[r²SCAN] koutekite (As₂Cu₅), (110) face, Cu-terminated, with As beneath: mean tensile surface stress (τ11 + τ22)/2 = 2.9 N/m
[HSE06] (210) cubic ordered Cd₀.₈₇₅Zn₀.₁₂₅Te surface (No. 216), terminated by Te (out of 3 Te), with Te beneath, from the bulk band edges: EA = 4.5 eV
[DD-RSH-CAM] rhombohedral AlB₆O₁₈Sr₆Y (No. 148), F-on-O substitution, Wyckoff site 18f, x = 0.01, y = 0.26, z = 0.2 (remark: further charges may be stable): charge-state transition level (+1/−1) referenced to the VBM = 6.86 eV, charge-state transition level (+1/−1) under the CBM = 2.03 eV
[r²SCAN] trigonal Cr₂Te₃ (chromium(III) telluride) (No. 163), (0001) face, terminated by a half-occupied layer of Cr, with 3 Te beneath: outward relaxation of surface Cr atoms relative to the slab center = -0.32 Å
[r2SCAN with HSE06 band edges] orthorhombic AgCuS (silver copper sulfide) (No. 62), Co-on-Cu substitution: zero-phonon energy for electron capture at a centre of charge +1 = 0.82 eV, lattice relaxation energy for electron capture by the +1 charge state = 0.23 eV, average phonon energy for electron capture in charge state +1 = 10 meV, lower-bound Huang-Rhys factor for capture of an electron by the defect with charge +1 = 23.7, classical electron capture barrier for charge state +1 = 0.37 eV, peak emission energy Eem for electron capture at charge +1 (if radiative) = 0.58 eV
[r²SCAN] (101) tetragonal BaPt₂S₃ surface (No. 92), terminated by a half-occupied layer of Pt, with Ba beneath: energy of the lowest unoccupied surface state below the CBM = 1.10 eV, mean tensile surface stress (τ11 + τ22)/2 = 0.5 N/m
[r²SCAN] Co1.5Rh0.5Si (Pnma), random alloy: site-averaged size of the atomic-sphere spin moment on cobalt = 1.04 μ_B, site-averaged size of the atomic-sphere spin moment on rhodium = 0.13 μ_B
[HSE06] MgSb4Te7 (P-3m1), (0001) surface, ending in Te over Sb, Te and Mg, from the bulk band edges: ionisation energy = 4.7 eV